Computed values

F3 Fr1 K2 (P-3m1), point defect Ba_Fr, 1 out of 9 / r²SCAN-L (remark: doubtful) / total spin magnetic moment of the cell: 0.500 μB / highest spin magnetic moment among all atomic sites: 0.020 μB
Al4 Mg1 Y1(100) surface (Immm), 4.5 Å thick layer / r²SCAN+rVV10 / DOS within ~0.2 eV of EF: 0.589 states/eV per atom
Nb1 O5 W1 (P4/nmm) / WC / atomic volume: 14.0 A^3/atom
Cu1 Ga1 S1 Te1(010) surface (Cc), 12.0 Å thick layer / DFT-HSE06 / E_surf: 0.35 J/m²
As1 Ga2 Ni9 (P4/mmm) / DFT-r2SCAN / DOS within ~0.4 eV of EF: 0.630 states/eV per atom / spin polarization near the Fermi level: -31.23 % / highest spin magnetic moment among all atomic sites: 0.342 μB
AgCuGeSe3 (Cc), (010) surface, 12.1 Å film / HISS / electron affinity: 4.63 eV
Al1 As3 In5 N3 (P31m) / SCAN (remark: doubtful: it includes the strain energy of another functional's geometry) / formation energy per atom: -0.06 eV atom⁻¹
Au2 Mg1 Sn1(110) surface (Fm-3m), 7.1 Å thick layer / DFT-r2SCAN / vacuum work function: 4.40 eV